r2SCAN+SOC run on BaMgPdAl (No. 160), (11-20) slab, 8.9 Å thick layer finished: near-Fermi-level density of states (DOS, window half-width ≈ 0.2 eV) = 0.747 states/eV per atom
vdW-DF3-opt1 run on Cu5Zn6 (No. 71), Zn_Cu^{0} (site 2 of 3), 33-atom simulation cell finished: near-Fermi-level density of states (DOS, window half-width ≈ 0.4 eV) = 0.267 states/eV per atom
HSE12 run on Nb3Ir4Zn (No. 123), (110) slab, 10.1 Å thick layer finished: calculated E_g = 0.00 eV
DFT (r2SCAN) run on OsBiSe (No. 14), (010) slab, 9.6 Å thick layer finished: ⟨d_NN⟩ = 2.506 angstrom, geometric slab thickness excluding atomic radii = 8.422 angstrom, minimum distance between any two atoms = 2.354 angstrom
DFT-LDA run on CaYNi2As2 (No. 164) finished: near-Fermi-level density of states (DOS, window half-width ≈ 0.4 eV) = 0.551 states/eV per atom
MEAM (force field) run on Pd4Cu5 (No. 71) finished: volume per atom = 12.7 Å³ per atom
HISS run on ZrNiBi (F-43m) finished: near-Fermi-level density of states (DOS, window half-width ≈ 0.4 eV) = 0.472 states/eV per atom
DFT (r2SCAN) run on BeZnTe2 (No. 122), (110) slab, 6.2 Å thick layer finished: EA = 3.77 eV
DFT (r2SCAN) run on pyrite-type SnO2 (No. 205), As_O, 1 in every 16 substituted finished: length of lattice vector a = 5.260 angstrom, ⟨d⟩ from the doped site to its 3 NNs = 2.257 angstrom, ΔV_atom/V_atom = 9.438 %
DFT (PBEsol) run on Mg4SeSTe2 (I-4) finished: v_L (polycrystal) = 4.291 km/s, aggregate shear-wave velocity V_S = 2.019 km/s, elastic Debye temperature θ_D = 221.6 K
DFT (r2SCAN) run on KGaCr2O8 (No. 12) finished: length of lattice vector a = 8.527 angstrom, cell length b = 5.442 angstrom, length of lattice vector c = 7.674 angstrom
PET-OMAD-S (machine-learned potential) run on Zn2SeTe (P3m1), Sb substituting for Zn (next to 1 Se and 3 Te), 1 in 18 finished: substitution energy = 2.34 eV